Calculated properties

Crystal & Case & Method & Remark & Core-level Ru 3d5/2 binding energy (from the Fermi level, calibrated to one measured line) [eV] & Core-level Ru 3d5/2 binding-energy shift (relative to the substrate's own line) [eV] \\
\hline
bare Ru(0001) & surface Ru atom (bonded to 9 Ru, and to Cl of the adsorbate; level with the adsorbate-free surface's top heavy atom; one of 3 alike) beside reacted BCl3 (split into BCl2 (on Ru) and Cl (on Ru)), coverage 0.99 per nm² & RPBE ΔSCF on r²SCAN+rVV10 geometries & its lab check passed, but had no case like this; other products may be lower & 279.76 & -0.24 \\